monoclinic ZrO2, (Nb(Zr)–Si(Zr)) defect complex, charge -1, spin 1, about C1 symmetry, nucleus: Nb with 7 O at 2.15 to 2.30 Å, part of the defect and with the most spin by HSE06 (remark: transition-metal guests' couplings missed their lab check; much of the isotropic part may be the PAW potential's error; the PAW potential put a test molecule's isotropic part far off; the orbital term is left out, and may be large) → ⁹³Nb HFC principal value (smallest in magnitude) -215 MHz, intermediate-magnitude principal value of the ⁹³Nb hyperfine tensor -276 MHz, ⁹³Nb HFC principal value (largest in magnitude) -319 MHz, core-polarisation (CP) term in the isotropic HFCC of niobium-93 -43.8 MHz
zinc-blende SiGe, Nb(Si) center, an ordered alloy, charge -1, spin 1, about Td symmetry, nucleus: Nb with 4 Ge at 2.53 Å, part of the defect and with the most spin by HSE06 (remark: transition-metal guests' couplings missed their lab check; much of the isotropic part may be the PAW potential's error; the PAW potential put a test molecule's isotropic part far off; the orbital term is left out, and may be large) → ⁹³Nb HFC principal value (smallest in magnitude) -47.8 MHz, intermediate-magnitude principal value of the ⁹³Nb hyperfine tensor -47.8 MHz, ⁹³Nb HFC principal value (largest in magnitude) -47.8 MHz, core-polarisation (CP) term in the isotropic HFCC of niobium-93 -31.8 MHz